DFT results

At the r²SCAN+rVV10 with HSE06 band edges level, a cobalt(110) [Fm3̄m] contact on silicon triboride (010) [Imma] (remark: this method failed a lab check: a barrier's change between two metals on one substrate) shows an n-type Schottky barrier of 0.49 eV and a p-type Schottky barrier of 1.69 eV.
At the r²SCAN with HSE06 band edges level, Rh₂Sn on top of 4H-SiC(0001) (remark: this method failed its lab check) shows an n-type Schottky barrier of 1.24 eV and a p-type Schottky barrier of 1.90 eV.
According to r²SCAN with HSE06 band edges, YGa₂ on top of silicon(111) (remark: this method failed its lab check) has an n-type Schottky barrier of 0.07 eV and a p-type Schottky barrier of 1.05 eV.
At the r²SCAN+rVV10 with HSE06 band edges level, a dititanium oxide (0001) [P3̄m1] contact on neodymium oxide (0001) [P3̄m1] (remark: this method failed a lab check: a barrier's change between two metals on one substrate; 4f levels left out) shows an n-type Schottky barrier of 1.02 eV and a p-type Schottky barrier of 4.25 eV.
According to r²SCAN+rVV10 with HSE06 band edges, gold(111) on an yttrium orthovanadate (110) substrate has an n-type Schottky barrier of 0.74 eV.
At the r²SCAN with HSE06 band edges level, VRh on top of AlGaN₂(101̄0) (remark: this method failed its lab check) shows an n-type Schottky barrier of 1.76 eV and a p-type Schottky barrier of 2.42 eV.
At the r²SCAN+rVV10 with HSE06 band edges level, a tantalum dioxide (110) [P4₂/mnm] contact on magnesium sulfide (100) [Fm3̄m] (remark: this method failed a lab check: a barrier's change between two metals on one substrate) shows an n-type Schottky barrier of 1.16 eV and a p-type Schottky barrier of 2.67 eV.
According to r²SCAN with HSE06 band edges, rhodium monoarsenide on top of gallium nitride (101̄0) (remark: this method failed its lab check) has an n-type Schottky barrier of 1.25 eV and a p-type Schottky barrier of 1.90 eV.
According to r²SCAN+rVV10 with HSE06 band edges, a gold(111) [Fm3̄m] contact on indium arsenide (111)A [F4̄3m] (remark: this method failed a lab check: a barrier's change between two metals on one substrate) has an n-type Schottky barrier of -0.07 eV and a p-type Schottky barrier of 0.36 eV. Experimentally, Au on InAs has a Schottky barrier for holes of 0.47 eV (interface Fermi level above valence-band maximum).
At the r²SCAN+rVV10 with HSE06 band edges level, iridium(111) on a strontium fluoride (110) substrate shows an n-type Schottky barrier of 4.84 eV.
At the r²SCAN+rVV10 with HSE06 band edges level, a nickel monoaluminide (110) [Pm3̄m] contact on silver gallium telluride (110) [I4̄2d] (remark: this method failed a lab check: a barrier's change between two metals on one substrate) shows an n-type Schottky barrier of 0.23 eV and a p-type Schottky barrier of 0.83 eV.
According to r²SCAN with hybrid band edges, beryllium oxide deposited on gallium nitride (remark: a learned potential made the glass; this method failed a lab check: barrier for electrons) has a CBO (BeO minus GaN) of 3.134 eV.